DFT results

* B at the Σ5 (001) twist grain boundary in bcc Mo, interstitial, 1.01 solute atoms per nm²: r2SCAN + Landauer transport (remark: this method missed its lab check on pure metals' clean boundaries; may not be converged) increase in resistance-area product over the clean boundary 0.020 fΩ m², area-normalized resistance 1.14 fΩ m², mean probability of electron backscattering at the interface 58.5 %, Landauer conductance divided by cross-sectional area 0.5128 ×10¹⁵ S/m²
* the gas-phase reaction Al(C2H5)I2 → AlHI2 + C2H4: rev-vdW-DF2//PBE0-D3(BJ) (remark: the same calculation in ωB97M-V missed its lab check) 298 K enthalpy of reaction 124.1 kJ/mol
* formation of N* and O* from NO* on the Si-terminated PtSi(011) slab (bulk lattice parameters b < a < c): harmonic transition-state theory on optB88-vdW//rev-vdW-DF2 (remark: the same calculation in rev-vdW-DF2 missed its lab check on barriers; the surface itself rearranges) log10(k_rev/s⁻¹) at 300 °C, per site at unit coverages -6.3
* aqueous oxidation of the Si-Ge bond of SiH-Ge at a corner of a ten-atom cage cut from silicon and capped with H, as on a (111) face, with Si elsewhere (a cluster model of SiGe) by H2O2, reactants plus 3 explicit H2O, etchant conc. 1 M, multistep oxidative route: r2SCAN-D4/SMD//B3LYP-D4 (remark: this method missed its lab check; ωB97M-V's barriers for Ge and SiGe are far above those from measured etch rates) ΔG‡(25 °C, largest rise from reactants or any earlier minimum) 90.7 kJ/mol, per-bond log10 TST rate (rate in s⁻¹) for 1 M etchant at T = 25 °C -3.1
* clean wurtzite ZnO(10-10), Cl atom (bonded to 2 Zn of the surface) of the adsorbed product of the step MoO2Cl* → MoO2* + Cl* (earlier: MoO2Cl2 dissociates at its bond to Cl), adsorbed at an areal density of 0.75/nm²: r2SCAN on r2SCAN+rVV10 geometries (remark: the product may have lower forms) Bader charge on Cl in the ground state -0.58 e, Bader atomic charge q(Cl) in the core-hole final state, hole charge counted 0.08 e, Bader electron gain ΔN of the adsorbate in response to core ionization (overestimates the transferred charge) 0.33
* amorphous SiO2 with 4.1 OH per nm², bis(cyclopentadienyl)dimethylhafnium adsorbed on a full inhibitor layer of trimethoxy(propyl)silane (bound by Si(nPr)(OMe)3 + H* → SiC5H13O2* + CH4O; 2.8 per nm²), less one molecule per cell,, 1.45 nm² cell: optB88-vdW//r2SCAN+rVV10 (remark: not checked against measurements; one patch of a glass that a learned potential made; the slab has a lower form) energy change on adsorption of the intact molecule (negative if bound) -1.07 eV
* lone copper adatom on suspended monolayer 1H-TaS2 with one oxygen dopant replacing an S atom of the upper face, adsorption from the upper side, relaxed: rev-vdW-DF2 (remark: the same calculation in r2SCAN+rVV10 missed its lab check) signed height from the midplane of the layer, positive above 2.58 Å
* Mg at the [1-10]-tilt Σ11 (113) symmetric grain boundary in fcc Ir, number of solute atoms per unit GB area = 1.17 nm⁻²: r²SCAN (remark: this method missed its lab check) segregation energy at the most stable site, relative to the most stable site in bulk Ir (negative = bound) -0.21 eV
* clean (110) facet of W, tetrakis(dimethylamido)zirconium adsorbed on a full inhibitor layer of acetic acid (bound by AcOH → C2H3O2* + ½ H2; 7.4 per nm²), less one molecule per cell,, at a gas pressure of 10 Pa, in a 1.48 nm² simulation cell: transition-state theory on rev-vdW-DF2//r2SCAN+rVV10 (remark: not checked against measurements; with estimated vibrations) log10 θ_mol,eq (fractional, non-reactive) at 250 °C -11.5
* amorphous In-Zn oxide (In:Zn = 1:3), Zn atom (bonded to 5 O; 2.44 Å from the defect) at interstitial H (charge +1; as a hydroxyl; nearest metals Zn at 2.4 Å, Zn at 2.4 Å, Zn at 2.4 Å, In at 2.5 Å and In at 2.7 Å): r²SCAN (remark: such values missed their lab check; a learned potential made the glass) QCC C_Q for Zn-67 11.8 MHz, quadrupole asymmetry parameter η 0.70
* gaseous Al(N(CH3)2)2(CH3): ωB97X-D3(BJ) molecular dipole moment 0.17 D
* bixbyite In2O3, chromium replacing indium, charge +1, spin 1, on the In site with 6 O at a mean 2.19 Å, about C2 symmetry, nucleus: In with 6 O at 2.12 to 2.32 Å, 3.37 Å from the atom with the most spin, mean of 2 alike: r2SCAN on HSE06 geometries (remark: the isotropic part lacks core polarization) isotropic hyperfine coupling constant a_iso for ¹¹⁵In 39.8 MHz, axial hyperfine parameter b for indium-115 (with A∥ = a + 2b) 1.10 MHz
* wurtzite-type AlN(0001) capacitor with Nb-terminated NbN(111) electrodes at zero bias, 8 cation layers thick, rock-salt NbN strained to match the film, abrupt interfaces, single domain: TASK on r2SCAN+rVV10 geometries (remark: the same calculation in HSE06 missed its lab check; an electrode reconstructed) electron barrier Φe at the interface with negative bound polarization charge 3.52 eV, electron injection barrier at the electrode to which the polarization points 2.99 eV, depth of the valence-band maximum below the electrode Fermi level (P away from the interface) 2.48 eV, hole injection barrier at the electrode to which the polarization points 3.01 eV
* solid Sn(StBu)4, molecular solid, P-421c, 2 f.u. per primitive cell: r2SCAN+rVV10//rev-vdW-DF2 (remark: the same calculation in rev-vdW-DF2 missed its lab check on differences between like compounds; melting and decomposition are ignored) log10 VP (Pa, 25 °C) -5.8, log10 VP (Pa, 150 °C) 1.1, log10 VP (Pa, 200 °C) 2.8, log10 VP (Pa, 250 °C) 4.2, T_sub(P_vap = 1 Torr) 452 K
* Cu [Fm-3m], close-packed B-type step (triangular microfacet) on the (111) surface, non-reconstructed, one atomic layer in height: PBEsol (remark: not checked against measurements; fitted to a few narrow terraces) prefactor A of the repulsive energy per unit length A/w² between steps a distance w apart 212 meV Å
* clean (0001) facet of Ru, reaction Ru(EtCp)2 → C14H17Ru* + H* (by C-H scission; Ru(EtCp)2 = bis(ethylcyclopentadienyl)ruthenium) at a full inhibitor layer of pivalic acid (bound by tBuCOOH → C5H9O2* + ½ H2; 3.8 per nm²), less one molecule per cell,, at a gas pressure of 10 Pa, in a 1.57 nm² simulation cell: transition-state theory on r2SCAN+rVV10 (remark: not checked against measurements; a higher saddle may lie on the way; an unconfirmed saddle; the inhibitors move aside, over an unknown barrier; with estimated vibrations) activation energy of the reaction from the adsorbed state, from the local Arrhenius slope at 250 °C 0.50 eV, log10 of the attempt frequency for reaction from the adsorbed state in s⁻¹ at 250 °C 12.8, common logarithm of the forward reaction rate coefficient (per second, from the adsorbed state) at 250 °C 8.0, common logarithm of the rate coefficient for the reverse process (per second) at 250 °C 5.7, log10 of the reactive sticking coefficient at 250 °C -5.0
* wurtzite-type AlN with magnesium substituted on 8.33% and titanium on 8.33% of the cation sites, (0001) thin film under +3% biaxial strain, one quasirandom Al40Mg4Ti4N48 supercell: r2SCAN+rVV10 (remark: not checked against measurements) ε11^S (static, ⊥ c) 9.15, ε33^S (static) 12.21
* the gas-phase dissociation Hf(NCO) → Hf + NCO: CCSD(T)//ωB97X-D3(BJ) (remark: not checked against measurements; an atom's spin-orbit lowering may be too small) energy required to break the bond at T = 0 K 5.32 eV
* the gas-phase dissociative ionization e⁻ + W(C6H6)2 → W(C6H6)⁺ + C6H6 + 2 e⁻: PBE0-D3(BJ)//ωB97X-D3(BJ) (remark: not checked against measurements) 0 K thermochemical limit for the reaction 10.02 eV
* gaseous CoCp(CO)(N2), name: carbonyl(cyclopentadienyl)(dinitrogen)cobalt: ωB97M-V//ωB97X-D3(BJ) (remark: spin-contaminated; the ion is at best metastable) Co 3d character of the excess-electron orbital in the relaxed anion 87 %, Co 4s character of the excess-electron orbital in the relaxed anion 8 %, r_rms of the extra electron's orbital in the relaxed anion 1.1 Å
* suspended 10-cation-layer-thick TiO2 membrane cut parallel to the (112) plane of anatase (I41/amd), before adsorption: one-shot HSE06 on r2SCAN+rVV10 orbitals and geometries (remark: not checked against measurements; one-shot gaps come out too wide in this compound; the k-mesh can miss a band edge) electron affinity averaged over both surfaces 4.75 eV, calculated energy band gap (counting any surface states) 4.1 eV
* isolated HfO2(100) slab of 7 cation layers cleaved from the bulk polar orthorhombic Pmn21 phase, indices based on a 3.4 × 5.1 × 3.8 Å unit cell, bare surfaces: LDA on r2SCAN+rVV10 geometries (remark: not checked against measurements) total energy of the corresponding bulk phase relative to the bulk m-phase (P21/c) 101.0 meV per cation
* aqueous-phase [Cr(CH3N5)(OH)(H2O)4]2+, octahedral, quartet, ligand bound by 1 ring N, protonated at ring N; ligand, in any protonation state: 5-aminotetrazolate: B3LYP-D4/C-PCM with no outer waters highest ν_harm 3800 1/cm
* gas-phase reaction ZnH(NiPr2) → ZnH2 + iPrN=CMe2: CCSD(T)//PBE0-D3(BJ) (remark: not checked against measurements) one-step enthalpic barrier at 298 K 157.5 kJ/mol